DFT results

r²SCAN predicts that beta-ZnP₂ (space group P2₁/c) has a Frohlich binding (hole) of 7 meV and a Frohlich binding (electron) of 5 meV.
r²SCAN gives Y3ScO6 (space group R-3) a Frohlich binding (hole) of 367 meV and a Frohlich binding (electron) of 147 meV.
r²SCAN gives monoclinic HfO₂ (space group P2₁/c) a Frohlich binding (hole) of 295 meV and a Frohlich binding (electron) of 220 meV.
r²SCAN predicts that ordered In₀.₂₅Al₀.₇₅As (space group P4̄3m) has a Frohlich binding (hole) of 14 meV and a Frohlich binding (electron) of 13 meV.
r²SCAN gives PKU-5 (Al4B6O15) a Frohlich binding (hole) of 594 meV and a Frohlich binding (electron) of 203 meV.
r²SCAN predicts that cubic AlAs has a Frohlich binding (hole) of 15 meV and a Frohlich binding (electron) of 11 meV.
r²SCAN gives Ga3AlO6 (space group R-3) a Frohlich binding (hole) of 325 meV and a Frohlich binding (electron) of 111 meV.
r²SCAN gives La₃CuSiSe₇ (space group P6₃) a Frohlich binding (hole) of 40 meV and a Frohlich binding (electron) of 33 meV.